Simulation summary

## amorphous InGaZnO4, O atom (bonded to 1 In and 3 Zn; 3.15 Å from the defect) at an O vacancy (charge +2; the missing O was bonded to 3 In; nearest metals In at 2.1 Å, In at 2.2 Å, In at 2.2 Å, Zn at 3.0 Å and In at 3.2 Å)
HSE06 on r2SCAN geometries results
remark: such values missed their lab check; a learned potential made the glass
C_Q(¹⁷O): -1.33 MHz